Computed values

| Compound | Symmetry | Functional | Incompressibility [GPa] |
|---|---|---|---|
| LaPdAs | P-6m2 | SOGGA | 106 |
| vanadium hemicarbide | P-3m1 | DFT (r2SCAN) | 238 |
| BeCu$_{2}$GeS$_{4}$ | I-4 | PET-OMat-S (machine-learned potential) | 81 |
| AlB$_{6}$As$_{7}$ | R3 | PET-OMat-S (machine-learned potential) | 114 |